Relaxed structures from a DFT study of interstitial H near the interface of ZrO2/SiO2 on Si(001)

They can include metastable forms and reference structures, such as a clean host or a free molecule. Learned potentials proposed many of the starting structures, and made any amorphous part.

A periodic cell (H9O260Si244Zr66, charge -1), relaxed in HSE06:
579
Lattice="10.8885 10.8885 0 -10.8885 10.8885 0 1.0815 -0.3679 38.1182" pbc="T T T"
O -2.56 8.1 0.241
O -8.025 13.602 0.186
O 2.864 13.601 0.184
O -2.56 18.99 0.242
Si -1.419 9.255 0.288
Si -6.849 14.726 0.306
Si 4.04 14.725 0.305
Si -1.419 20.144 0.288
Si 1.603 1.715 0.438
Si 2.011 7.039 0.386
Si 1.603 12.602 0.436
Si 2.012 17.928 0.387
Si -3.681 6.962 0.518
Si -6.776 9.378 0.456
Si 4.111 9.376 0.455
Si -3.68 17.85 0.518
Si -1.705 3.56 0.645
Si -3.376 12.671 0.593
Si 7.512 12.671 0.595
Si -1.704 14.448 0.643
Si 0.251 8.133 1.567
Si -8.055 10.931 1.648
Si 2.833 10.93 1.647
Si 0.251 19.022 1.567
Si 3.03 5.448 1.734
Si -2.403 10.892 1.736
Si 8.486 10.892 1.738
Si -5.21 13.655 1.681
Si 5.678 13.655 1.683
Si 3.03 16.336 1.734
Si -2.576 5.373 1.825
Si -5.248 8.18 1.774
Si 5.64 8.179 1.774
Si -2.575 16.261 1.824
Si 0.108 2.745 1.878
Si 0.109 13.633 1.876
Si -1.096 6.781 3.017
Si -9.356 9.519 3.022
Si 1.533 9.519 3.021
Si -6.611 12.255 3.002
Si 4.277 12.254 3.003
Si -1.095 17.669 3.017
Si 1.565 4.145 3.088
Si -6.545 6.785 3.147
Si 4.343 6.786 3.147
Si -3.849 9.559 3.071
Si 7.039 9.558 3.072
Si 1.566 15.032 3.087
Si -1.101 1.278 3.215
Si -3.96 4.094 3.182
Si -1.1 12.166 3.213
Si -3.959 14.982 3.181
Si -7.972 8.176 4.409
Si -2.478 8.151 4.393
Si 2.916 8.177 4.408
Si -5.253 10.902 4.407
Si 5.634 10.902 4.408
Si -7.955 13.615 4.4
Si 2.933 13.615 4.4
Si -2.478 19.039 4.393
Si -2.536 2.694 4.46
Si 0.218 5.474 4.461
Si -10.628 10.821 4.518
Si 0.26 10.821 4.517
Si -2.534 13.582 4.458
Si 0.218 16.362 4.46
Si -5.244 5.453 4.559
Si -5.243 16.341 4.558
Si -1.151 4.078 5.795
Si 4.256 4.067 5.826
Si -3.828 6.821 5.825
Si 1.572 6.83 5.802
Si -6.598 9.529 5.783
Si -1.148 9.483 5.819
Si 4.289 9.529 5.783
Si -9.278 12.246 5.808
Si -3.901 12.237 5.803
Si 1.609 12.246 5.808
Si 6.986 12.238 5.804
Si -1.151 14.965 5.794
Si 4.255 14.956 5.827
Si -3.827 17.709 5.824
Si 1.572 17.718 5.802
Si -1.148 20.37 5.819
Si -2.521 10.87 7.138
Si 8.367 10.87 7.137
Si 0.218 2.714 7.153
Si -2.492 5.435 7.186
Si 2.914 5.458 7.159
Si 0.21 8.144 7.188
Si -5.222 8.177 7.161
Si 5.666 8.177 7.159
Si -7.931 10.892 7.182
Si 2.955 10.893 7.182
Si -5.246 13.603 7.162
Si 0.217 13.602 7.155
Si 5.64 13.604 7.165
Si -2.492 16.321 7.185
Si 2.913 16.346 7.16
Si 0.211 19.03 7.188
Si -1.167 1.347 8.496
Si -3.885 4.068 8.521
Si 1.565 4.1 8.513
Si -6.589 6.795 8.514
Si 4.3 6.795 8.513
Si -9.311 9.513 8.519
Si -3.856 9.53 8.528
Si 1.575 9.515 8.521
Si 7.031 9.531 8.526
Si -1.169 12.236 8.499
Si -6.567 12.251 8.546
Si 4.315 12.254 8.548
Si -3.885 14.956 8.52
Si 1.563 14.988 8.515
Si -1.141 6.793 8.56
Si -1.14 17.677 8.559
Si 11.064 10.853 9.848
Si 2.962 2.77 9.859
Si -5.237 5.431 9.886
Si 0.213 5.427 9.909
Si 5.653 5.431 9.886
Si -7.932 8.167 9.882
Si -2.519 8.159 9.908
Si 2.957 8.168 9.881
Si 8.37 8.158 9.901
Si -5.189 10.896 9.897
Si 0.171 10.853 9.852
Si 5.697 10.898 9.893
Si -2.539 13.582 9.88
Si 8.354 13.582 9.877
Si 2.954 13.659 9.866
Si 0.212 16.314 9.913
Si 1.573 1.361 11.089
Si 1.559 12.254 11.1
Si -1.199 4.07 11.221
Si 1.592 6.806 11.239
Si 6.992 6.799 11.247
Si -6.527 9.515 11.226
Si 4.359 9.521 11.223
Si -1.205 14.958 11.225
Si 1.591 17.694 11.242
Si 4.323 4.091 11.298
Si -3.897 6.794 11.252
Si -1.179 9.524 11.291
Si 9.713 9.519 11.282
Si -3.859 12.233 11.315
Si 7.03 12.234 11.309
Si 4.32 14.981 11.298
Si 0.19 2.64 12.445
Si -7.914 10.958 12.426
Si 2.969 10.961 12.426
Si 0.167 13.525 12.463
Si -2.55 5.437 12.61
Si 2.972 5.505 12.631
Si 0.225 8.155 12.6
Si -2.552 16.333 12.609
Si 2.971 16.394 12.635
Si 0.225 19.046 12.602
Si -5.204 8.159 12.665
Si 5.687 8.167 12.658
Si -2.557 10.834 12.726
Si 8.337 10.832 12.709
Si -5.208 13.604 12.691
Si 5.685 13.608 12.686
Si 1.541 4.027 13.729
Si 1.527 14.922 13.724
Si -9.21 9.585 13.765
Si 1.671 9.589 13.766
Si 4.279 12.196 13.949
Si 9.804 12.188 13.923
Si -1.154 6.799 13.951
Si -6.608 12.186 13.958
Si -1.11 12.196 13.965
Si -1.156 17.692 13.957
Si -6.629 6.902 14.09
Si 4.258 6.912 14.077
Si -3.877 14.994 14.07
Si 7.017 14.984 14.075
Si -3.881 9.461 14.178
Si 7.014 9.467 14.171
Si 2.624 2.506 15.1
Si 0.05 5.16 15.084
Si 2.618 13.403 15.085
Si 0.045 16.053 15.093
Si 0.566 0.167 15.176
Si -2.141 2.921 15.207
Si 3.292 8.777 15.24
Si 5.109 10.399 15.244
Si 0.564 11.058 15.185
Si -2.168 13.836 15.244
Si -7.607 8.762 15.252
Si -5.786 10.386 15.261
Si -5.028 5.751 15.369
Si 5.852 5.759 15.356
Si -2.635 7.833 15.492
Si 8.248 7.837 15.496
O 1.561 1.381 15.613
O 1.564 12.273 15.607
O -1.038 4.054 15.671
O -1.047 14.957 15.688
O -3.807 6.746 15.782
O 7.068 6.756 15.787
H 0.835 5.782 16.17
H 0.832 16.674 16.178
O 3.035 3.31 16.447
O 3.022 14.222 16.425
O 8.258 12.991 16.534
O 0.336 10.245 16.589
H 5.389 10.823 16.645
O -2.707 13.081 16.588
O 0.315 21.13 16.575
O 2.53 8.681 16.716
H -5.503 10.818 16.657
O 2.485 19.543 16.707
O 5.119 5.419 16.767
O 5.14 16.301 16.785
O -1.953 8.098 16.966
O -1.977 18.987 16.979
Si 1.31 9.366 17.564
Si 1.29 20.262 17.562
O 6.45 14.324 17.73
O -4.409 14.462 17.926
Si 2.569 3.389 17.997
O -0.848 5.921 18.005
Si 7.863 13.571 17.996
Si 2.577 14.27 17.981
O -0.833 16.837 18.036
O 1.051 3.996 18.105
Si -3.02 13.64 18.08
O 1.077 14.909 18.132
Si 5.346 15.44 18.133
Si 5.31 4.658 18.175
Si -1.074 7.509 18.212
O 0.374 8.227 18.217
Si -1.1 18.421 18.238
O 0.334 19.163 18.255
O -1.703 3.506 18.482
O -1.656 14.416 18.525
O 2.627 1.921 18.635
O 2.611 12.779 18.571
O 3.851 15.04 18.647
O 3.818 4.212 18.657
Si -0.411 4.5 18.669
O -8.92 10.285 18.705
O 1.953 10.26 18.745
Si -0.378 15.422 18.701
O 7.457 12.427 19.036
O -3.405 12.48 19.102
H -5.419 7.91 19.323
O -4.822 5.303 19.354
O 5.926 5.575 19.357
O -1.813 7.772 19.647
Si -8.861 11.654 19.575
Si 2.034 11.659 19.564
O -1.881 18.663 19.661
O 0.511 1.227 19.94
O 6.617 10.128 20.041
O 0.532 12.151 19.95
O -0.212 4.723 20.242
O -4.285 10.23 20.151
Si 7.504 11.471 20.328
O -0.177 15.653 20.276
Si -3.378 11.533 20.407
O 9.084 11.148 20.538
O -1.792 11.192 20.593
Si -4.511 5.039 20.91
O -8.018 11.487 20.928
O 2.918 11.527 20.902
Si -4.519 16.116 20.88
Zr -4.994 8.588 20.971
Si -0.523 1.016 21.139
O -3.073 15.464 21.148
O -3.066 4.431 21.245
Si -0.5 11.947 21.155
Si -1.73 7.984 21.259
Si -1.685 18.914 21.262
Zr 5.969 8.841 21.378
O 5.25 14.931 21.542
O -5.619 15.101 21.529
O -4.598 6.515 21.574
O 6.365 6.7 21.571
O -0.473 19.826 21.609
O 3.224 5.8 21.749
O 7.035 12.14 21.711
O -0.632 8.982 21.756
O -3.825 12.23 21.783
O 3.358 16.706 21.777
Zr -1.158 4.464 21.902
O 4.12 8.265 21.921
O -3.159 8.466 21.927
Zr -1.18 15.392 21.898
O -0.845 2.41 21.961
O -0.845 13.336 21.982
O -1.577 6.576 22.101
O -6.662 8.324 22.104
O 7.866 8.618 22.072
O -1.579 17.509 22.122
O 1.528 7.745 22.22
O 1.625 18.625 22.227
O 2.865 3.18 22.254
Si 3.878 4.419 22.291
O 2.79 14.101 22.258
Si 3.888 15.268 22.307
Si 2.995 7.232 22.449
O 0.192 11.209 22.422
O 10.999 11.156 22.429
Si 3.079 18.116 22.505
O 5.384 10.3 22.671
O -5.887 10.674 22.768
Zr -7.662 11.914 22.833
Zr 3.096 11.958 22.83
O 0.403 4.819 23.236
Zr 0.663 9.257 23.216
O 0.384 15.731 23.245
Zr 0.7 20.126 23.203
Zr -3.35 6.654 23.366
Zr 7.579 6.69 23.409
O 2.579 10.001 23.362
O -8.356 10.004 23.461
Zr -4.425 11.839 23.63
Zr 6.569 11.784 23.614
O 4.844 12.836 23.677
O 1.604 1.826 23.831
O -6.026 13.051 23.798
O 3.822 4.687 23.934
O 1.59 12.738 23.856
O -4.427 15.97 23.937
Zr -0.437 1.553 24.048
O -2.034 4.888 24.021
O -4.426 5.026 23.957
O 3.851 15.484 23.959
O -2.045 15.816 24.022
O 3.324 7.275 24.119
O 5.871 7.668 24.126
Zr -0.478 12.473 24.066
O 8.409 12.906 24.1
O -2.476 12.967 24.137
Zr 1.856 3.823 24.245
O -4.991 7.609 24.196
Zr -6.403 9.261 24.185
Zr 4.414 9.253 24.239
O 3.354 18.094 24.163
Zr 1.837 14.753 24.271
Zr -0.477 6.044 24.815
O 0.558 7.864 24.771
Zr -0.47 16.943 24.846
O 0.575 18.735 24.764
O -2.182 7.453 24.852
O -4.59 10.167 24.905
O 10.627 10.638 24.861
O -0.264 10.656 24.85
O -2.167 18.374 24.884
O 6.223 10.197 24.994
Zr 5.023 5.987 25.091
Zr 7.522 14.533 25.147
Zr -3.385 14.558 25.135
Zr 5.036 16.843 25.118
O 3.699 11.219 25.21
O -7.132 11.283 25.248
O 0.101 3.102 25.36
O 0.099 14 25.372
O 1.362 5.516 25.559
O 6.564 12.608 25.622
O 1.372 16.399 25.576
O -4.321 12.59 25.674
Zr 4.526 13.115 25.821
Zr -6.358 13.153 25.903
O 2.694 3.072 26.016
O 2.703 13.934 26.014
Zr 2.123 7.335 26.124
O -7.186 8.809 26.101
O 3.703 8.784 26.146
O 5.589 14.923 26.085
O -5.291 14.971 26.059
Zr 2.154 18.241 26.122
O -4.192 6.292 26.48
O 6.693 6.32 26.459
O 3.743 6.061 26.631
O -2.291 9.78 26.629
O 8.598 9.793 26.648
O -1.123 6.029 26.7
O -1.122 16.913 26.719
O 3.753 16.95 26.652
Zr -4.084 10.692 26.824
Zr -2.594 7.601 26.858
Zr 8.296 7.613 26.894
Zr -0.377 10.441 26.912
Zr 10.524 10.45 26.913
Zr 6.805 10.681 26.868
O 1.47 0.812 27.011
O 1.278 9.152 27.008
Zr -7.851 10.491 27.018
Zr 3.025 10.488 27.041
O 1.467 11.694 27.013
O -2.905 14.662 27.043
O 1.28 20.039 27.008
O -2.901 3.768 27.056
O -0.957 1.488 27.178
Zr 0.926 2.754 27.247
O -0.956 12.371 27.168
Zr 0.934 13.639 27.268
O -6.159 11.777 27.515
O 4.708 11.815 27.471
O -4.428 8.882 27.686
O 6.485 8.863 27.705
Zr -4.389 4.932 28.033
Zr -4.399 15.817 28.005
O -0.91 7.968 28.126
O -0.913 18.85 28.146
O 1.879 6.886 28.188
O 1.898 17.79 28.191
O -0.502 3.951 28.335
O -3.611 12.016 28.314
O 7.258 12.053 28.31
O -0.507 14.833 28.34
O 2.238 3.781 28.463
Zr -2.013 13.393 28.534
Zr 8.889 13.402 28.548
O 2.241 14.683 28.462
Zr 3.34 5.488 28.623
O -5.976 14.535 28.552
O 4.906 14.583 28.627
Zr 3.355 16.392 28.641
O -2.857 6.201 28.685
O -2.869 17.087 28.683
Zr -0.93 5.904 28.864
Zr -0.938 16.784 28.882
O -5.685 6.422 28.997
O 5.193 6.4 28.985
O -8.078 9.693 29.014
O 2.792 9.692 29.023
O -0.269 10.359 29.019
O 10.626 10.353 29.024
Zr 0.827 8.541 29.123
Zr 0.839 19.426 29.121
Zr 5.598 12.789 29.349
Zr -5.283 12.75 29.351
Zr 5.776 8.337 29.539
Zr -5.111 8.364 29.531
O 0.895 12.788 29.537
O 0.879 1.9 29.552
O -3.602 14.353 29.561
O 7.295 14.362 29.573
O 5.399 10.502 29.808
O -5.48 10.521 29.856
O -7.169 12.412 30.05
O 3.725 12.411 30.047
O 0.15 6.983 30.262
O 0.158 17.867 30.265
Zr 2.342 2.978 30.361
O -1.649 12.762 30.432
O 9.23 12.751 30.443
Zr 2.348 13.875 30.358
O 2.882 5.122 30.519
O -3.506 8.252 30.544
O 2.871 16.017 30.53
O 7.379 8.24 30.552
Zr -7.295 10.373 30.68
Zr 3.606 10.372 30.676
Zr -0.006 11.395 30.746
Zr 10.882 11.387 30.751
O -1.339 4.636 30.951
O 0.924 9.385 31.043
O -1.34 15.533 30.95
O 0.943 20.27 31.042
O -6.453 8.5 31.074
O 4.441 8.498 31.077
O -5.04 13.391 31.427
O 5.853 13.384 31.428
Zr -2.974 14.145 31.559
Zr 7.922 14.142 31.571
O 1.946 0.881 31.79
O 1.946 11.77 31.784
O 1.073 3.708 31.859
O 1.071 14.591 31.854
Si -3.178 8.44 32.111
Si 7.713 8.437 32.117
O 3.526 3.416 32.232
Si -0.298 4.51 32.164
O 3.53 14.304 32.228
Si -0.298 15.398 32.162
O -3.806 4.944 32.278
Zr 0.272 7.906 32.314
O -3.806 15.836 32.274
Zr 0.28 18.793 32.313
O 2.425 7.234 32.436
O -1.714 7.892 32.375
O 2.425 18.121 32.441
O -1.709 18.781 32.375
O -3.431 9.981 32.507
O 7.458 9.979 32.506
O -1.009 10.991 32.455
O 9.881 10.983 32.462
Zr 2.527 5.205 32.631
Zr 2.527 16.092 32.636
Si -6.056 13.503 32.694
Si 4.833 13.5 32.693
O 0.35 5.847 32.783
O -3.053 12.625 32.819
O 7.836 12.621 32.831
O 0.352 16.732 32.784
O -4.358 7.608 32.942
O -7.684 9.862 32.888
O 3.204 9.862 32.881
O 6.534 7.608 32.951
Zr -6.809 7.984 33.145
Si -2.474 11.156 33.108
Si 8.416 11.151 33.113
O -6.642 12.035 33.085
O 4.247 12.032 33.079
O 4.757 5.973 33.162
Zr 4.076 7.983 33.151
Si -8.147 11.387 33.171
Si 2.74 11.386 33.165
O 4.756 16.859 33.161
O -1.074 3.611 33.303
Si -4.49 5.964 33.288
Si 6.4 5.962 33.29
O -1.074 14.5 33.302
O -5.457 14.204 34.043
O 5.432 14.199 34.043
O 0.298 8.721 34.131
O 0.301 19.608 34.131
O 1.924 0.798 34.499
O 1.925 11.685 34.494
O 2.436 5.234 34.596
O 2.437 16.12 34.601
O -3.682 5.856 34.704
O -2.614 10.974 34.733
O 8.274 10.967 34.738
O -3.679 16.738 34.704
Si -0.878 3.447 34.949
Si -0.877 14.336 34.947
O 3.421 7.638 35.011
O 3.426 18.526 35.009
O 0.641 2.892 35.317
O 0.641 13.777 35.315
O 3.498 2.529 35.547
O -1.248 4.91 35.52
O -1.621 7.463 35.456
O -2.068 13.399 35.47
O 3.498 13.414 35.544
O 8.823 13.394 35.472
O -1.243 15.799 35.52
O -1.618 18.351 35.455
Si 1.969 1.947 35.647
Si 2.45 6.474 35.627
Si -0.13 8.14 35.563
Si 1.97 12.832 35.645
Si -5.767 13.68 35.566
Si 5.122 13.676 35.566
Si 2.455 17.364 35.627
Si -0.127 19.029 35.563
Si -2.396 6.061 35.68
O -4.668 12.468 35.712
O 6.221 12.465 35.712
Si -2.393 16.948 35.68
Si -3.057 12.142 35.753
Si 7.832 12.138 35.755
O 0.947 6.997 35.932
O 0.952 17.888 35.934
O -0.083 9.213 36.815
O -5.447 14.671 36.826
O 5.442 14.669 36.825
O -0.083 20.102 36.815
O 1.889 1.237 37.106
O 2.878 5.901 37.09
O 1.89 12.122 37.103
O 2.882 16.79 37.091
O -3.028 6.003 37.177
O -3.025 16.891 37.177
O -2.729 11.677 37.258
O 8.159 11.675 37.261
H -0.141 3.62 37.437
H -5.046 9.586 37.367
H 5.841 9.584 37.366
H -0.14 14.508 37.436
O -6.779 7.881 38.1
O 4.109 7.88 38.099
